First-principles data

[PBE] orthorhombic In3PAsSb(100) surface (Imm2), film 8.9 angstroms in thickness: VBM depth below vacuum = 4.7 eV
[HSE06@PBE] CdCl2 (R-3m), sheet, 1 layer: VBM depth below vacuum = 9.0 eV
[WC] orthorhombic tantala(010) surface (Cmmm), film 6.5 angstroms in thickness: VBM depth below vacuum = 5.7 eV
[PBEsol] tetragonal K2HgO2(100) surface (I4/mmm), film 7.8 angstroms in thickness: VBM depth below vacuum = 2.9 eV
[PBEsol] alpha-tellurium dioxide(001) surface, film 7.4 angstroms in thickness: VBM depth below vacuum = 6.2 eV
[LDA] monoclinic AlBN2(010) surface (Cm), film 6.8 angstroms in thickness: VBM depth below vacuum = 4.8 eV
[WC] rutile hafnia(001) surface (P42/mnm), film 8.0 angstroms in thickness: VBM depth below vacuum = 5.2 eV
[r2SCAN] rhombohedral NaLaTe2(10-10) surface (R-3m), film 7.9 angstroms in thickness: VBM depth below vacuum = 5.5 eV
[HSE06@PBE] tetragonal lead(II) iodide(001) surface (P42/mnm), film 9.5 angstroms in thickness: VBM depth below vacuum = 6.3 eV
[r2SCAN] HfZrS3Se, sheet: VBM depth below vacuum = 6.2 eV
[PBE] rock-salt PbSe (Fm-3m), (001) surface, 15.3 Å film: VBM depth below vacuum = 4.5 eV
[PBE] orthorhombic SnGeSi(100) surface (Ima2), 4.1 Å thick hydrogen-passivated film: VBM depth below vacuum = 4.9 eV